First-principles data

tetragonal ZrCu2Ga2 in I4/mmm, #139 was studied in PBEsol, where its calculated E_gap equals 0.00 eV.
Within LDA, orthorhombic Ca3PdAs4 in Immm, #71 (remark: doubtful: it includes the strain energy of another functional's geometry) is found to have an enthalpy of formation of -0.90 eV/atom.
Within PET-OMAD-S (machine-learned potential), orthorhombic Pt2Ag3Au3 in Fmmm, #69 is found to have a G_VRH of 40.34 GPa, a Young's modulus (Voigt–Reuss–Hill average) of 111.8 GPa, a maximum zone-centre vibrational frequency of the computational cell of 185.8 cm^-1, a Poisson's ratio (Voigt–Reuss–Hill average) of 0.386, a polycrystalline longitudinal elastic wave velocity vl of 3.599 km s⁻¹ and a transverse wave speed cT in a polycrystalline solid of 1.554 km s⁻¹.
monoclinic RbTaOI2Br2 in C2, #5 was studied in HSE06+D3(BJ), where its G_VRH equals 15.11 GPa, its Young's modulus (Voigt–Reuss–Hill average) equals 36.70 GPa, its maximum zone-centre vibrational frequency of the computational cell equals 596.7 cm^-1, its excess enthalpy over a mechanical mixture of C2 RbTaOBr4 and C2 RbTaOI4 equals 1.102 meV/atom, its Poisson's ratio (Voigt–Reuss–Hill average) equals 0.214 and its polycrystalline longitudinal elastic wave velocity vl equals 2.728 km s⁻¹.
Within Stillinger-Weber (force field), monoclinic ZnCd3SSe2Te in Cm, #8 (under uniaxial strain of +3% in the [010] direction, other dimensions fixed) is found to have a strain-induced change in total energy of 7.003 meV/atom and a tension-positive uniaxial stress of 2.718 GPa.
tetragonal CaMgZn in I4mm, #107 was studied in PET-OMat-S (machine-learned potential), where its lowest zone-center optical phonon frequency (negative if imaginary) equals 131.0 cm^-1.
Within PBEsol, trigonal Hf3CN2 in P-3m1, #164 (remark: doubtful: two programs disagree under PBEsol) is found to have a bulk modulus K of 270 GPa.
orthorhombic VMoN2 in Pnnm, #58 was studied in r²SCAN, where its enthalpy of formation equals -0.85 eV/atom.
Within HSE06, orthorhombic TaPt5 in Cmmm, #65 (under 8 GPa) is found to have a lowest zone-center optical phonon frequency (negative if imaginary) of 103.1 cm^-1.
Ti2Ag5Au in Cmmm was studied in PBEsol, where its Poisson's ratio (Voigt–Reuss–Hill average) equals 0.345, its polycrystalline longitudinal elastic wave velocity vl equals 4.401 km s⁻¹, its transverse wave speed cT in a polycrystalline solid equals 2.139 km s⁻¹ and its elastic Debye temperature θD equals 281.5 K.
Within PET-OMat-S (machine-learned potential), monoclinic HgCd2STe2 in C2, #5 is found to have a lowest zone-center optical phonon frequency (negative if imaginary) of 28.36 cm^-1.
Within vdW-DF-cx, orthorhombic RbCN in Pmmn, #59 is found to have a bulk modulus K of 17 GPa.